SnGe4Si7 in P3m1, +3% biaxial strain in the (0001) plane; r2SCAN (remark: doubtful: the gap is so narrow that the bands may be crossed or inverted); computed smallest direct gap: 0.047 eV